When thermal ALD of Mo on Mo(110) from Mo(PhMe)2, then N2O (doses: 10 Pa for 2 s then 100 Pa for 10 s, with 5 s purges) is calculated with a mean-field microkinetic model on optB88-vdW//rev-vdW-DF2 (worse than guessing on published processes) (remark: this model missed its lab check; depends on steps whose barriers are unknown; the model has no sink for the precursor's carbon, so any that stays limits growth; saturation is unsure, as dense layers rebuild the surface; self-limited growth), the net Mo growth per cycle at 400 °C is 1.7 atoms/nm².